DFT results

wurtzite AlN (space group P63mc), Re on Al's site, net spin 1 μB at charge +1 and 0 μB at charge 0
functional: HSE06
mass-weighted displacement ΔQ between the charge states (+1/0): 1.88 amu^½ Å
largest displacement of an atom between the charge states (+1/0): 0.12 Å